DFT results

Formula & Symmetry & System & Functional & Transport effective mass along the a axis at 300 K [m0] & c-axis conductivity mass at 300 K [m0] \\
\hline
gamma-gallium(II) selenide & R3m, no. 160 & holes & PBEsol on HSE06 bands with spin–orbit coupling & 1.4 & 0.15 \\